Relaxed structures from a DFT study of Mo on Ir's site at the 1/2⟨110⟩ 60° dislocation in Ir (Fm-3m)

They can include metastable forms and reference structures, such as a clean host or a free molecule. Learned potentials proposed many of the starting structures, and made any amorphous part.

The defect in the dipole's cell (Ir629Mo), relaxed in PBEsol with the first 423 atoms held:
630
Lattice="41.2196 0 -0.6772 1.2199 26.5685 0.7014 0 0 8.1259" pbc="T T T"
Ir 29.19 1.041 -0.292
Ir 24.336 1.26 -0.314
Ir 30.854 3.17 -0.224
Ir 26.027 3.374 -0.24
Ir 32.51 5.323 -0.163
Ir 27.737 5.492 -0.171
Ir 22.82 5.698 -0.175
Ir 37.247 5.254 -0.142
Ir 34.148 7.5 -0.118
Ir 38.822 7.468 -0.115
Ir 29.502 7.641 -0.119
Ir 24.94 7.872 -0.109
Ir 20.484 8.04 -0.073
Ir 35.735 9.694 -0.085
Ir 40.367 9.702 -0.11
Ir 31.114 9.81 -0.072
Ir 26.536 10.019 -0.053
Ir 16.011 7.983 0.024
Ir 21.998 10.23 -0.01
Ir 32.693 11.983 -0.032
Ir 28.119 12.183 -0.007
Ir 23.564 12.403 0.025
Ir 29.71 14.351 0.036
Ir 17.475 10.246 0.074
Ir 19.005 12.484 0.07
Ir 25.146 14.57 0.064
Ir 15.953 14.682 0.139
Ir 20.551 14.695 0.09
Ir 26.728 16.74 0.107
Ir 22.118 16.889 0.12
Ir 12.946 10.178 0.213
Ir 14.444 12.432 0.158
Ir 11.351 14.57 0.23
Ir 28.342 18.902 0.157
Ir 23.715 19.074 0.159
Ir 25.382 21.24 0.206
Ir 11.497 7.925 0.259
Ir 9.859 12.287 0.304
Ir 27.056 23.379 0.269
Ir 28.732 25.497 0.338
Ir 23.893 25.694 0.313
Ir 8.376 9.992 0.387
Ir 2.274 7.549 0.544
Ir 6.922 7.704 0.468
Ir 3.773 9.811 0.503
Ir 3.997 3.19 0.607
Ir 0.762 5.301 0.563
Ir 5.506 5.436 0.586
Ir 7.292 1.122 0.678
Ir 8.803 3.365 0.669
Ir 10.305 5.602 0.677
Ir 12.145 1.304 0.775
Ir 17.028 1.386 0.948
Ir 13.699 3.519 0.879
Ir 21.9 1.357 1.022
Ir 18.641 3.585 1.041
Ir 26.766 1.15 1.052
Ir 28.447 3.265 1.122
Ir 23.597 3.489 1.104
Ir 15.245 5.711 1.092
Ir 34.88 5.274 1.2
Ir 39.614 5.263 1.228
Ir 30.131 5.398 1.186
Ir 25.317 5.599 1.183
Ir 20.22 5.746 1.175
Ir 36.484 7.469 1.239
Ir 41.159 7.496 1.235
Ir 31.819 7.558 1.235
Ir 27.206 7.746 1.238
Ir 18.258 8.008 1.315
Ir 22.705 7.995 1.259
Ir 33.421 9.737 1.276
Ir 38.051 9.682 1.26
Ir 28.818 9.905 1.289
Ir 24.265 10.141 1.319
Ir 30.401 12.073 1.334
Ir 19.733 10.259 1.379
Ir 25.842 12.299 1.363
Ir 21.284 12.469 1.398
Ir 27.432 14.466 1.405
Ir 22.851 14.649 1.43
Ir 13.752 7.978 1.495
Ir 15.216 10.219 1.49
Ir 16.726 12.467 1.462
Ir 13.652 14.636 1.533
Ir 18.251 14.704 1.465
Ir 29.015 16.632 1.451
Ir 24.428 16.827 1.468
Ir 15.171 16.891 1.512
Ir 19.802 16.921 1.481
Ir 12.038 19.034 1.535
Ir 26.037 19 1.513
Ir 16.707 19.131 1.51
Ir 21.382 19.122 1.511
Ir 13.537 21.285 1.504
Ir 18.272 21.353 1.531
Ir 10.291 23.387 1.456
Ir 15.081 23.522 1.514
Ir 11.82 25.629 1.454
Ir 12.154 12.372 1.579
Ir 9.054 14.484 1.645
Ir 10.546 16.768 1.584
Ir 27.77 21.151 1.564
Ir 23.007 21.306 1.554
Ir 29.471 23.274 1.63
Ir 24.653 23.467 1.613
Ir 19.867 23.557 1.579
Ir 16.652 25.742 1.564
Ir 21.483 25.749 1.647
Ir 9.222 7.81 1.74
Ir 10.664 10.097 1.656
Ir 7.565 12.187 1.735
Ir 26.309 25.604 1.682
Ir 6.079 9.893 1.807
Ir 3.131 5.362 1.928
Ir 4.603 7.618 1.871
Ir 1.461 9.747 1.895
Ir 6.399 3.274 1.99
Ir 7.892 5.521 1.958
Ir 9.719 1.218 2.072
Ir 11.224 3.461 2.081
Ir 14.583 1.353 2.225
Ir 19.468 1.397 2.347
Ir 16.165 3.555 2.34
Ir 12.782 5.647 2.277
Ir 29.19 1.041 2.416
Ir 24.336 1.26 2.395
Ir 21.138 3.581 2.435
Ir 30.854 3.17 2.485
Ir 26.027 3.374 2.469
Ir 32.51 5.323 2.546
Ir 27.737 5.492 2.538
Ir 17.706 5.741 2.507
Ir 22.82 5.698 2.534
Ir 37.247 5.254 2.567
Ir 34.148 7.5 2.59
Ir 38.822 7.468 2.594
Ir 29.502 7.641 2.589
Ir 24.94 7.872 2.6
Ir 20.484 8.04 2.636
Ir 35.735 9.694 2.624
Ir 40.367 9.702 2.598
Ir 31.114 9.81 2.636
Ir 16.011 7.983 2.732
Ir 26.536 10.019 2.656
Ir 21.998 10.23 2.698
Ir 32.693 11.983 2.677
Ir 28.119 12.183 2.702
Ir 23.564 12.403 2.733
Ir 29.71 14.351 2.745
Ir 17.475 10.246 2.783
Ir 19.005 12.484 2.778
Ir 25.146 14.57 2.772
Ir 15.953 14.682 2.848
Ir 20.551 14.695 2.799
Ir 26.728 16.74 2.816
Ir 17.486 16.921 2.847
Ir 22.118 16.889 2.828
Ir 11.166 21.22 2.848
Ir 12.688 23.464 2.837
Ir 9.407 25.544 2.772
Ir 12.946 10.178 2.922
Ir 14.444 12.432 2.867
Ir 11.351 14.57 2.938
Ir 12.857 16.839 2.896
Ir 28.342 18.902 2.866
Ir 9.711 18.96 2.923
Ir 14.371 19.093 2.871
Ir 19.045 19.142 2.863
Ir 23.715 19.074 2.867
Ir 25.382 21.24 2.915
Ir 15.905 21.333 2.87
Ir 20.639 21.343 2.898
Ir 17.475 23.554 2.904
Ir 14.233 25.7 2.857
Ir 11.497 7.925 2.968
Ir 9.859 12.287 3.013
Ir 27.056 23.379 2.977
Ir 22.258 23.529 2.953
Ir 28.732 25.497 3.046
Ir 23.893 25.694 3.022
Ir 19.07 25.762 2.969
Ir 8.376 9.992 3.096
Ir 6.922 7.704 3.177
Ir 3.773 9.811 3.212
Ir 3.997 3.19 3.316
Ir 0.762 5.301 3.272
Ir 5.506 5.436 3.295
Ir 2.274 7.549 3.253
Ir 7.292 1.122 3.386
Ir 8.803 3.365 3.377
Ir 10.305 5.602 3.386
Ir 12.145 1.304 3.484
Ir 13.699 3.519 3.587
Ir 17.028 1.386 3.657
Ir 21.9 1.357 3.731
Ir 18.641 3.585 3.749
Ir 26.766 1.15 3.761
Ir 28.447 3.265 3.831
Ir 23.597 3.489 3.813
Ir 15.245 5.711 3.801
Ir 34.88 5.274 3.908
Ir 39.614 5.263 3.937
Ir 30.131 5.398 3.894
Ir 25.317 5.599 3.892
Ir 20.22 5.746 3.883
Ir 36.484 7.469 3.947
Ir 41.159 7.496 3.944
Ir 31.819 7.558 3.943
Ir 27.206 7.746 3.947
Ir 18.258 8.008 4.023
Ir 22.705 7.995 3.968
Ir 33.421 9.737 3.985
Ir 38.051 9.682 3.968
Ir 28.818 9.905 3.998
Ir 24.265 10.141 4.028
Ir 30.401 12.073 4.043
Ir 19.733 10.259 4.088
Ir 25.842 12.299 4.071
Ir 21.284 12.469 4.106
Ir 27.432 14.466 4.114
Ir 22.851 14.649 4.139
Ir 13.752 7.978 4.203
Ir 15.216 10.219 4.199
Ir 16.726 12.467 4.17
Ir 13.652 14.636 4.241
Ir 18.251 14.704 4.174
Ir 29.015 16.632 4.16
Ir 24.428 16.827 4.177
Ir 15.171 16.891 4.221
Ir 19.802 16.921 4.19
Ir 12.038 19.034 4.244
Ir 26.037 19 4.222
Ir 16.707 19.132 4.218
Ir 21.382 19.122 4.219
Ir 13.537 21.285 4.213
Ir 18.272 21.353 4.239
Ir 10.291 23.387 4.164
Ir 15.081 23.522 4.222
Ir 11.82 25.629 4.163
Ir 12.154 12.372 4.288
Ir 10.546 16.768 4.292
Ir 27.77 21.151 4.273
Ir 23.007 21.306 4.263
Ir 29.471 23.274 4.339
Ir 24.653 23.467 4.322
Ir 19.867 23.557 4.287
Ir 16.652 25.742 4.273
Ir 9.222 7.81 4.449
Ir 10.664 10.097 4.365
Ir 7.565 12.187 4.444
Ir 9.054 14.484 4.353
Ir 26.309 25.604 4.39
Ir 21.483 25.749 4.355
Ir 6.079 9.893 4.516
Ir 3.131 5.362 4.637
Ir 4.603 7.618 4.579
Ir 1.461 9.747 4.604
Ir 6.399 3.274 4.699
Ir 7.892 5.521 4.667
Ir 9.719 1.218 4.78
Ir 11.224 3.461 4.79
Ir 14.583 1.353 4.933
Ir 16.165 3.555 5.048
Ir 12.782 5.647 4.985
Ir 29.19 1.041 5.125
Ir 24.336 1.26 5.103
Ir 19.468 1.397 5.056
Ir 21.138 3.581 5.144
Ir 30.854 3.17 5.194
Ir 26.027 3.374 5.178
Ir 27.737 5.492 5.246
Ir 17.706 5.741 5.216
Ir 22.82 5.698 5.243
Ir 32.51 5.323 5.254
Ir 37.247 5.254 5.275
Ir 34.148 7.5 5.299
Ir 38.822 7.468 5.302
Ir 29.502 7.641 5.298
Ir 24.94 7.872 5.308
Ir 20.484 8.04 5.344
Ir 35.735 9.694 5.333
Ir 40.367 9.702 5.307
Ir 31.114 9.81 5.345
Ir 16.011 7.983 5.441
Ir 26.536 10.019 5.365
Ir 21.998 10.23 5.407
Ir 32.693 11.983 5.385
Ir 28.119 12.183 5.411
Ir 23.564 12.403 5.442
Ir 17.475 10.246 5.492
Ir 19.005 12.484 5.487
Ir 29.71 14.351 5.454
Ir 25.146 14.57 5.481
Ir 20.551 14.695 5.508
Ir 26.728 16.74 5.525
Ir 22.118 16.889 5.537
Ir 12.688 23.464 5.546
Ir 9.407 25.544 5.481
Ir 12.946 10.178 5.63
Ir 14.444 12.432 5.576
Ir 11.351 14.57 5.647
Ir 15.953 14.682 5.556
Ir 12.857 16.839 5.605
Ir 17.486 16.921 5.556
Ir 28.342 18.902 5.574
Ir 9.711 18.96 5.631
Ir 14.371 19.093 5.58
Ir 19.045 19.142 5.572
Ir 23.715 19.074 5.576
Ir 11.166 21.22 5.557
Ir 25.382 21.24 5.623
Ir 15.905 21.333 5.579
Ir 20.639 21.343 5.607
Ir 17.475 23.554 5.613
Ir 14.233 25.7 5.565
Ir 11.497 7.925 5.676
Ir 9.859 12.287 5.722
Ir 27.056 23.379 5.686
Ir 22.258 23.529 5.662
Ir 23.893 25.694 5.73
Ir 19.07 25.762 5.678
Ir 8.376 9.992 5.804
Ir 28.732 25.497 5.755
Ir 6.922 7.704 5.885
Ir 3.773 9.811 5.921
Ir 3.997 3.19 6.024
Ir 0.762 5.301 5.981
Ir 5.506 5.436 6.003
Ir 2.274 7.549 5.961
Ir 7.292 1.122 6.095
Ir 8.803 3.365 6.086
Ir 10.305 5.602 6.094
Ir 12.145 1.304 6.192
Ir 13.699 3.519 6.296
Ir 17.028 1.386 6.366
Ir 21.9 1.357 6.439
Ir 26.766 1.15 6.47
Ir 28.447 3.265 6.539
Ir 23.597 3.489 6.521
Ir 18.641 3.585 6.458
Ir 15.245 5.711 6.509
Ir 34.88 5.274 6.617
Ir 39.614 5.263 6.645
Ir 30.131 5.398 6.603
Ir 25.317 5.599 6.6
Ir 20.22 5.746 6.592
Ir 36.484 7.469 6.656
Ir 41.159 7.496 6.652
Ir 31.819 7.558 6.652
Ir 27.206 7.746 6.655
Ir 18.258 8.008 6.732
Ir 22.705 7.995 6.677
Ir 33.421 9.737 6.694
Ir 38.051 9.682 6.677
Ir 28.818 9.905 6.707
Ir 24.265 10.141 6.737
Ir 19.733 10.259 6.796
Ir 30.401 12.073 6.752
Ir 25.842 12.299 6.78
Ir 21.284 12.469 6.815
Ir 27.432 14.466 6.823
Ir 22.851 14.649 6.848
Ir 13.752 7.978 6.912
Ir 15.216 10.219 6.908
Ir 16.726 12.467 6.879
Ir 18.251 14.704 6.882
Ir 29.015 16.632 6.869
Ir 24.428 16.827 6.886
Ir 15.171 16.891 6.929
Ir 19.802 16.921 6.899
Ir 26.037 19 6.931
Ir 16.707 19.132 6.927
Ir 21.382 19.122 6.928
Ir 13.537 21.285 6.922
Ir 18.272 21.353 6.948
Ir 10.291 23.387 6.873
Ir 15.081 23.522 6.931
Ir 11.82 25.629 6.871
Ir 12.154 12.372 6.997
Ir 13.652 14.636 6.95
Ir 10.546 16.768 7.001
Ir 12.038 19.034 6.952
Ir 27.77 21.151 6.981
Ir 23.007 21.306 6.971
Ir 29.471 23.274 7.048
Ir 24.653 23.467 7.03
Ir 19.867 23.557 6.996
Ir 16.652 25.742 6.982
Ir 10.664 10.097 7.074
Ir 9.054 14.484 7.062
Ir 26.309 25.604 7.099
Ir 21.483 25.749 7.064
Ir 9.222 7.81 7.158
Ir 6.079 9.893 7.224
Ir 7.565 12.187 7.153
Ir 3.131 5.362 7.346
Ir 4.603 7.618 7.288
Ir 1.461 9.747 7.313
Ir 6.399 3.274 7.407
Ir 7.892 5.521 7.376
Ir 9.719 1.218 7.489
Ir 11.224 3.461 7.498
Ir 14.583 1.353 7.642
Ir 12.782 5.647 7.694
Ir 19.468 1.397 7.765
Ir 16.165 3.555 7.757
Ir 21.138 3.581 7.852
Ir 17.706 5.741 7.925
Ir 9.407 25.544 8.19
Ir 12.857 16.839 8.313
Ir 17.486 16.921 8.265
Ir 9.711 18.96 8.34
Ir 14.371 19.093 8.289
Ir 19.045 19.142 8.28
Ir 11.166 21.22 8.266
Ir 15.905 21.333 8.287
Ir 20.639 21.343 8.316
Ir 12.688 23.464 8.254
Ir 17.475 23.554 8.321
Ir 14.233 25.7 8.274
Ir 22.258 23.529 8.371
Ir 19.07 25.762 8.387
Ir 34.017 0.873 -0.267
Ir 38.841 0.854 -0.213
Ir 35.641 3.059 -0.198
Ir 40.431 3.062 -0.131
Ir 37.293 11.902 -0.064
Ir 38.828 14.135 -0.055
Ir 40.347 16.388 -0.08
Ir 34.266 14.157 0.002
Ir 35.824 16.35 0.028
Ir 41.813 18.674 -0.044
Ir 31.29 16.512 0.081
Ir 37.31 18.567 0.092
Ir 32.867 18.654 0.139
Ir 35.224 20.874 0.207
Mo 40.218 20.856 0.224
Ir 30.172 21.048 0.21
Ir 36.83 23.009 0.323
Ir 31.891 23.163 0.281
Ir 5.27 12.091 0.448
Ir 6.761 14.384 0.361
Ir 3.664 16.478 0.443
Ir 41.706 23.049 0.367
Ir 38.453 25.212 0.407
Ir 33.587 25.287 0.357
Ir 2.174 14.213 0.515
Ir 2.461 0.941 0.611
Ir 0.671 11.953 0.553
Ir 36.426 0.849 1.105
Ir 31.606 0.946 1.071
Ir 33.252 3.098 1.141
Ir 38.034 3.05 1.178
Ir 34.993 11.926 1.309
Ir 39.591 11.912 1.265
Ir 36.547 14.121 1.333
Ir 41.106 14.162 1.251
Ir 38.088 16.346 1.334
Ir 2.157 25.268 1.297
Ir 31.987 14.24 1.375
Ir 33.558 16.404 1.413
Ir 39.535 18.652 1.422
Ir 5.483 23.208 1.412
Ir 6.989 25.454 1.39
Ir 35.091 18.575 1.474
Ir 30.621 18.785 1.505
Ir 4.034 20.954 1.475
Ir 8.798 21.143 1.494
Ir 7.397 18.87 1.623
Ir 37.766 20.843 1.558
Ir 32.623 20.944 1.56
Ir 34.334 23.058 1.643
Ir 5.951 16.579 1.707
Ir 39.302 23.023 1.694
Ir 36.024 25.215 1.733
Ir 31.155 25.39 1.7
Ir 4.467 14.29 1.793
Ir 2.84 18.645 1.849
Ir 40.891 25.24 1.799
Ir 0.047 0.871 1.91
Ir 1.601 3.115 1.936
Ir 2.972 12.011 1.86
Ir 1.382 16.414 1.886
Ir 4.872 1.029 2.001
Ir 1.426 20.921 2.309
Ir 34.016 0.875 2.441
Ir 38.84 0.856 2.495
Ir 35.643 3.055 2.512
Ir 40.431 3.063 2.578
Ir 37.293 11.9 2.645
Ir 40.346 16.373 2.628
Ir 38.827 14.13 2.655
Ir 34.266 14.157 2.711
Ir 35.825 16.352 2.736
Ir 41.806 18.634 2.659
Ir 3.055 23.067 2.72
Ir 4.554 25.344 2.71
Ir 31.29 16.512 2.79
Ir 37.307 18.575 2.806
Ir 32.867 18.655 2.847
Ir 6.423 21.055 2.849
Ir 7.89 23.305 2.79
Ir 35.134 20.874 2.928
Ir 40.214 20.867 2.909
Ir 30.172 21.049 2.918
Ir 8.244 16.681 2.992
Ir 36.811 23 3.031
Ir 31.891 23.166 2.989
Ir 6.761 14.383 3.069
Ir 5.102 18.765 3.062
Ir 41.728 23.069 3.083
Ir 38.439 25.227 3.125
Ir 33.588 25.287 3.063
Ir 5.27 12.09 3.157
Ir 2.174 14.212 3.223
Ir 3.665 16.478 3.153
Ir 2.459 0.941 3.32
Ir 0.67 11.954 3.262
Ir 36.425 0.846 3.817
Ir 31.606 0.944 3.779
Ir 33.249 3.098 3.85
Ir 38.033 3.05 3.887
Ir 34.992 11.925 4.017
Ir 39.59 11.911 3.974
Ir 36.547 14.123 4.041
Ir 41.106 14.158 3.962
Ir 38.089 16.349 4.045
Ir 2.128 25.248 3.998
Ir 31.987 14.24 4.083
Ir 33.558 16.404 4.122
Ir 39.543 18.629 4.117
Ir 5.487 23.21 4.122
Ir 6.991 25.455 4.098
Ir 35.09 18.57 4.185
Ir 30.621 18.785 4.214
Ir 4.052 20.951 4.193
Ir 8.796 21.143 4.202
Ir 7.399 18.868 4.331
Ir 37.743 20.848 4.275
Ir 32.609 20.946 4.272
Ir 5.953 16.578 4.415
Ir 39.283 23.033 4.41
Ir 34.32 23.062 4.355
Ir 36.013 25.214 4.443
Ir 31.155 25.39 4.409
Ir 4.468 14.289 4.501
Ir 40.88 25.24 4.505
Ir 0.048 0.87 4.618
Ir 1.601 3.114 4.645
Ir 2.972 12.013 4.569
Ir 1.385 16.412 4.595
Ir 2.834 18.652 4.558
Ir 4.871 1.029 4.709
Ir 1.425 20.934 5.007
Ir 34.015 0.874 5.151
Ir 38.84 0.854 5.206
Ir 35.642 3.056 5.217
Ir 40.431 3.062 5.286
Ir 40.346 16.381 5.339
Ir 37.293 11.901 5.353
Ir 38.827 14.132 5.363
Ir 34.266 14.157 5.419
Ir 35.825 16.35 5.446
Ir 41.805 18.647 5.371
Ir 3.06 23.071 5.428
Ir 4.555 25.344 5.417
Ir 31.29 16.513 5.499
Ir 37.31 18.573 5.507
Ir 7.892 23.305 5.499
Ir 32.868 18.657 5.558
Ir 35.13 20.87 5.615
Ir 30.171 21.049 5.626
Ir 6.428 21.055 5.56
Ir 8.244 16.68 5.701
Ir 40.221 20.891 5.67
Ir 36.807 22.996 5.737
Ir 31.889 23.165 5.699
Ir 6.761 14.384 5.778
Ir 5.102 18.766 5.766
Ir 41.739 23.083 5.795
Ir 38.433 25.226 5.813
Ir 33.588 25.285 5.776
Ir 5.27 12.09 5.865
Ir 2.174 14.211 5.932
Ir 3.666 16.48 5.86
Ir 2.46 0.942 6.027
Ir 0.67 11.954 5.971
Ir 36.426 0.847 6.528
Ir 31.606 0.946 6.488
Ir 38.033 3.049 6.596
Ir 33.251 3.098 6.558
Ir 34.993 11.926 6.725
Ir 39.591 11.913 6.683
Ir 41.106 14.162 6.67
Ir 2.135 25.251 6.711
Ir 36.547 14.121 6.751
Ir 31.987 14.24 6.792
Ir 33.558 16.405 6.83
Ir 38.088 16.354 6.758
Ir 39.541 18.655 6.824
Ir 5.488 23.212 6.83
Ir 6.993 25.456 6.807
Ir 35.092 18.572 6.894
Ir 30.621 18.786 6.923
Ir 4.078 20.949 6.901
Ir 8.799 21.143 6.91
Ir 7.399 18.868 7.04
Ir 37.761 20.848 6.986
Ir 32.616 20.943 6.984
Ir 5.952 16.579 7.124
Ir 39.306 23.025 7.134
Ir 34.331 23.053 7.068
Ir 31.156 25.389 7.118
Ir 4.467 14.29 7.21
Ir 36.02 25.215 7.152
Ir 40.891 25.24 7.218
Ir 0.047 0.87 7.325
Ir 2.972 12.01 7.278
Ir 1.385 16.409 7.298
Ir 2.833 18.653 7.267
Ir 4.872 1.029 7.417
Ir 1.601 3.114 7.353
Ir 1.41 20.937 7.697
Ir 3.047 23.066 8.136
Ir 4.553 25.343 8.124
Ir 7.892 23.305 8.208
Ir 6.433 21.056 8.271
Ir 8.244 16.681 8.41
Ir 5.1 18.77 8.476
